Simulation summary

an O vacancy with 2 Al in place of 2 Hf beside it near the interface of amorphous HfO2 on amorphous SiO2, 1.2 Å into the amorphous HfO2 from interface 1; TASK (remark: one site in one model; shallow levels aren't counted; a nearby site is lower; a lower state of another sort isn't counted; includes a wider rearrangement of the stack); equilibrium charge state for EF = E_VBM of a-HfO2: 0.00 e; defect charge state with the Fermi level at the conduction band edge of amorphous HfO2: -2 e